Crystal	Symmetry	Theory	Magnetic moment [μB per atom]
triclinic La7PdTa7MoO32	P1, No. 1	r²SCAN	0.00
monoclinic LaAcCu4	C2/m, No. 12	r²SCAN	0.00